First-principles data

## Bi12O17(CO3) (R3)
HSE results
computed minimum direct energy gap: 3.81 eV
mass density: 8.70 g/cm^3
E_compound − E_competing phases: 11 meV/atom

## lanthanum nitride (LaN) (I4mm)
r²SCAN results
G-modulus: 53 GPa

## zinc-blende indium phosphide (F-43m)
r2SCAN+rVV10 results
K0: 71 GPa
lab value: bulk modulus 72.5 GPa

## Li2HgSiSe4 (I-42m)
r2SCAN+rVV10 results
atomic volume: 23.6 Å³/atom

## Hf3BeB4C (P-6m2)
r²SCAN results
magnetic moment: 0.00 μB per atom

## Ir3Ge (I4/mcm), (112) surface
r²SCAN results
WF: 5.04 eV

## LiCaTiTaO6 (P42/n), gap: G0W0, wavelength: 365, pitch: 164, height: 292
r2SCAN with the gap of G0W0 from r2SCAN, with independent particles results
film refractive index at 365 nm: 2.35
365 nm k value of the film: 0.00

## CaSiN2 (Pbca)
r²SCAN results
formation energy: -1.43 eV per atom

## β1-NiZn
r²SCAN results
r2SCAN resistivity of a square wire of width 8 nm at room temperature: 10.6 μΩ-cm

## LiCa2Si (Fm-3m)
r²SCAN results
atomic volume: 24.1 Å³/atom

## TaSbO4 (Pna21)
HSE results
formation energy: -2.27 eV per atom

## Mg2BN2Br (P-6m2), temperature: 300
HSE results
κL,c (300 K, BTE, HSE06): 5.12 W m-1 K-1

## Ga3Al3O8(11-2) surface (Cm)
r²SCAN results
specific surface energy: 1.15 J/m²

## LiCuO2 (Fd-3m)
r2SCAN+U results
mass density: 4.98 g/cm^3

## hexagonal magnesium diboride
GGA-PBEsol results
ωln: 61.6 meV
defect-free London length λL: 35 nm
intrinsic coherence length ξ0: 81 nm
superconducting gap variation over the Fermi surface: 178 %
product λ⟨ω²⟩ of EPC constant and mean square phonon frequency: 2665 meV²

## BiWO2 (P2/c)
r²SCAN results
atomic volume: 16.0 Å³/atom